Simulation summary

PBEsol at r²SCAN's lattice run on cubic O3Y2, O self-interstitial adjacent to Al at the Y position, charge -2, C1 symmetry finished: ⟨d(Al–O)⟩ over 3 O neighbors of the defect Al = 1.793 Å, length of the shortest O–Al bond at the defect center = 1.760 Å